First-principles data

Within DFT-r2SCAN, an O atom (bonded to 1 Ga and 2 Zn; 1.70 Å from the defect) at an O vacancy holding two H (charge +2; as one H on metal and a hydroxyl; the missing O was bonded to 1 Ga and 2 Zn; nearest metals Ga at 2.1 Å, Zn at 2.2 Å, Zn at 2.5 Å, Zn at 3.3 Å and Ga at 3.9 Å) in low-density amorphous InGaZnO$_{4}$ (5.53 g/cm³) (remark: such values missed their lab check; a learned potential made the glass) is found to have a C_Q (e²qQ/h) of ¹⁷O of 3.67 MHz and an electric-field-gradient (EFG) asymmetry η of 0.79.